Calculated properties

- CsRbCd2P2 in P-3m1, (11-20) surface, 11.0 Å film: HSE06 hybrid DFT calculated minimum direct energy gap 1.407 eV
- ScPtAl in Pnma, neutral Sc-on-Pt antisite, 24-atom cell, from the pure elements: DFT-LDA (remark: doubtful: it includes the strain energy of another functional's geometry) energy of formation 3.81 eV